step in which adsorbed HCOOH and adsorbed F react to give adsorbed HCOO and adsorbed HF on W(110) by harmonic transition-state theory on RPBE//rev-vdW-DF2 (remark: a lower minimum than the products' lies just after the saddle) => lg(k_rev/s⁻¹) at 300 °C, site-normalised, unit coverages 12.3
layered Sr-doped Pca2₁ HfO₂, Sr on 6.25% of cation sites filling adjacent cation planes ⊥ b in turn, with compensating vacancies on 3.12% of O sites, unstressed Hf₃₀Sr₂O₆₂ supercell, single-domain, long axis labelled 1, positive 3 along the polarization relative to the fluorite parent phase by DFT-PBEsol (remark: not checked against measurements) => piezoelectric charge coefficient (d33) -1.4 pm/V, piezoelectric charge coefficient (d31) -4.1 pm/V, piezoelectric charge coefficient (d32) -2.2 pm/V, piezoelectric charge coefficient (d15) -6.4 pm/V, piezoelectric charge coefficient (d24) 5.4 pm/V, effective d33,f of a film clamped by its substrate, along c -3.28 pm/V
free-standing rock-salt (Fm-3m) GaN(110) slab with 16 cation layers, zero adsorbate coverage by r2SCAN+rVV10 (remark: not checked against measurements) => cation sublattice layer spacing L7–L8 (L1 at the surface, both faces averaged) 1.509 Å, cation sublattice layer spacing L8–L9 (L1 at the surface, both faces averaged) 1.474 Å
Pca21-phase Hf₀.₅Zr₀.₅O₂ with V on 12.5% and vacancies on 3.12% of the cation sites, the vacancies compensating the dopant charge, no applied stress, one SQS realization with cell contents Zr₁₄Hf₁₃V₄O₆₄ by DFT (LDA) (remark: linear only in small fields) => mean static k value at fixed strain 28.1, low-frequency dielectric constant along [100], the long axis, at constant strain 24.4, low-frequency dielectric constant along [010], clamped cell 25.3, low-frequency dielectric constant along [001], the polar axis, at constant strain 34.5
[Ce(OH)₃(H₂O)₄]⁺ + H⁺ + e⁻ = [Ce(OH)₂(H₂O)₅]⁺ (aqueous) by LC-ωPBE-D3(BJ)/SMD//B3LYP-D4 with no outer waters (remark: the same calculation in ωB97M-V/SMD missed its lab check; the method's mean absolute error on like measurements is 0.44 V) => standard electrode potential relative to the standard hydrogen electrode (SHE) 1.61 V
vacant O site near the boundary between non-crystalline ZrO₂ and non-crystalline Al₂O₃, 5.7 Å into the a-ZrO₂ layer from interface 1, bonded to 3 Zr, E_F at E_V(a-ZrO₂), reference: O₂ molecules by HISS (remark: one site in one model; a lower structure may be missing; not checked against measurements) => formation energy (q = +2) -3.69 eV
O/TiN(111) (1 ML in bulk-continuation N sites, 1/3 of the O present as OH), Ti atom (bonded to 4 Cl, and to O of the surface) of intact adsorbed TiCl4, adsorption density 1.08 nm⁻² by RPBE ΔSCF on r2SCAN+rVV10 geometries (remark: its lab check passed, but had no case like this; an idealized termination; less sure for a transition metal in a compound) => XPS chemical shift of Ti 2p3/2 from the substrate component 1.26 eV
strontium substituted on the hafnium site at the 180° domain wall on (100) in ferroelectric Pca2_1 HfO₂, tetragonal order parameter of equal sign on both sides, polar layers in registry, charge q = -2, defect at (0, 0, 0) referred to the nonpolar parent cell, 51 Å² of wall per defect by r2SCAN on r2SCAN+rVV10 geometries (remark: not checked against measurements; uncorrected for its images' field, which can attract the wall) => magnitude of the defect energy difference between the two domains 0.009 eV
reaction Ni(tmeda)Cl* → NiCl* + tmeda* on Ni/Si-terminated NiSi(111), tmeda: tetramethylethylenediamine by optB88-vdW//rev-vdW-DF2 (remark: this method puts whole depositions too far uphill) => reaction energy with each species adsorbed separately -0.17 eV
the gas-phase dissociative ionization e⁻ + LaCl3(PH3) → LaCl3⁺ + PH3 + 2 e⁻ by CCSD(T)//ωB97X-D3(BJ) (remark: not checked against measurements) => E_th (thermochemical, 0 K) 10.86 eV
alpha-Al₂O₃, vacancy–Ge defect pair (VAl–GeAl), spin-3/2 center with charge +1 and roughly C3 symmetry by r2SCAN on HSE06 geometries (remark: a state with opposed spins is lower; the ground state is unsure) => summed spin population Σρ(Al) -0.04 electrons, summed spin population Σρ(Ge) 0.00 electrons, summed spin population Σρ(O) 3.04 electrons
amorphous In-Ga-Zn oxide (In:Ga:Zn = 3:1:1), O atom (bonded to 4 In at 2.20 to 2.51 Å), defect-free, quenched sample 2 by r2SCAN with semicore states (remark: such values missed their lab check; a learned potential made the glass) => electric quadrupole coupling constant C_Q of the O-17 nucleus 1.30 MHz
gaseous BaF, name: barium monofluoride by ωB97M-V//ωB97X-D3(BJ) => change in cation energy upon geometry optimization from the neutral structure -0.04 eV, energy change on structural relaxation of the anion after vertical electron attachment -0.02 eV
homogeneous gas reaction in which CoCl₂ and BH₃ swap ligands to yield CoHCl and BH₂Cl by collision-limit rate theory on CCSD(T)//ωB97X-D3(BJ) (remark: not checked against measurements; no saddle was found, and the real rate may be far lower) => upper bound on log10(k_∞/cm³ molecule⁻¹ s⁻¹) at 100 °C -16.6, upper bound on log10(k_∞/cm³ molecule⁻¹ s⁻¹) at 200 °C -14.8, upper bound on log10(k_∞/cm³ molecule⁻¹ s⁻¹) at 300 °C -13.5, upper bound on log10(k_∞/cm³ molecule⁻¹ s⁻¹) at 400 °C -12.6
dehydrated surface of amorphous SiO₂ bearing strained, exposed Si centers and 1.4 free OH groups per square nanometer, butanethiol adsorbed, 1.45 nm² supercell by r2SCAN+rVV10 (remark: not checked against measurements; one patch of a glass that a learned potential made; the slab has a lower form) => energy of molecular adsorption, with negative values meaning bound -1.21 eV
CuInP₂S₆-type monolayer CuInP₂S₆, under +4% biaxial strain, relaxed from a polar initial structure, polarization up by HSE06 on r2SCAN+rVV10 geometries (remark: not checked against measurements) => calculated VBM–CBM gap 2.35 eV